{"compound": "reaction N2H4* → 2 NH2* on Ru(10-15) precovered with 2.2 tmm per nm²", "system": "1.35 nm² cell, tmm: trimethylenemethane", "method": "r2SCAN+rVV10//rev-vdW-DF2", "remark": "the same calculation in rev-vdW-DF2 missed its lab check on clean surfaces' barriers; the layer has a lower arrangement that the search missed; counts from the reactant's rearranged layer; the search may have missed a lower arrangement of the layer; any barrier to entering the layer is left out", "transition-state energy relative to the gas-phase reactant [eV]": -1.40}